First-principles data

Within r²SCAN+rVV10, BaMgGe (P4/nmm) is found to have a formation energy of -0.66 eV/atom.
Experiment gives CdSe (α, P63mc) a formation enthalpy of -136.4 kJ/mol (298.15 K, emf). Within r²SCAN+rVV10, sphalerite-type CdSe is found to have a formation energy of -0.73 eV/atom.
Experimentally, AuIn2 (Fm-3m) has a formation enthalpy of -18 kcal/mol (298.15 K). Within DFT (r2SCAN), AuIn2 (Fm-3m) is found to have a formation energy of -0.31 eV/atom.
Nb2S (P4/nmm) was studied in DFT (r2SCAN), where its formation energy equals -0.77 eV/atom.
Within DFT (r2SCAN), CdHg2SeTe2 (No. 36) is found to have a formation energy of -0.35 eV/atom.
Within DFT (r2SCAN), the indium niobium telluride InNb6Te8 (No. 148) is found to have a formation energy of -0.44 eV/atom.
the Zr-Fe-Sn compound Zr6FeSn2 (No. 189) was studied in DFT (PBEsol), where its formation energy equals -0.45 eV/atom.
Fe3Co5 (Cmmm) was studied in DFT (r2SCAN), where its formation energy equals -0.15 eV/atom.
the terbium nickel germanide Tb3Ni6Ge2 (No. 229) was studied in DFT (r2SCAN), where its formation energy equals -0.58 eV/atom.
Within r²SCAN+rVV10, Pb2Bi2S5 (Pnma) is found to have a formation energy of -0.53 eV/atom.
the cobalt aluminum germanide Co2AlGe2 (No. 164) was studied in DFT (r2SCAN), where its formation energy equals -0.17 eV/atom.
Within DFT (r2SCAN), O6SbTiTl (No. 149) is found to have a formation energy of -1.91 eV/atom.
the lithium iron iodide Li2FeI4 (No. 62) was studied in DFT (r2SCAN), where its formation energy equals -0.91 eV/atom.
When CoSn (P6/mmm) is measured, the formation enthalpy is -7 kcal/mol (298 K). Within DFT (PBEsol), kagome CoSn is found to have a formation energy of -0.15 eV/atom.
Within DFT (r2SCAN), V8Co (I4/mmm) is found to have a formation energy of -0.07 eV/atom.
Ce2Ni4Ga3 (C2/m) was studied in DFT (r2SCAN), where its formation energy equals -0.36 eV/atom.
In experiments on AgInSe2 (I-42d), the formation enthalpy is -241.8 kJ/mol. Within HSE06+D3, chalcopyrite AgInSe2 is found to have a formation energy of -0.48 eV/atom.
Within hybrid DFT (HSE06), Ba8W7N24S (P1) is found to have a formation energy of -0.51 eV/atom.
Within DFT (r2SCAN), Ge32IrSi31 (No. 215) is found to have a formation energy of 0.03 eV/atom.
the Mg-Pd-Cu compound Mg3PdCu (No. 198) was studied in r²SCAN+rVV10, where its formation energy equals -0.26 eV/atom.
Within DFT (r2SCAN), Li2O4Te (No. 91) is found to have a formation energy of -1.68 eV/atom.
Within r²SCAN+rVV10, O4SbSc (No. 65) is found to have a formation energy of -2.62 eV/atom.
the zinc zirconium niobium oxide ZnZrNb2O8 (No. 3) was studied in r²SCAN+rVV10, where its formation energy equals -2.96 eV/atom.
Within DFT (r2SCAN), CaClO2Sc (No. 12) is found to have a formation energy of -3.39 eV/atom.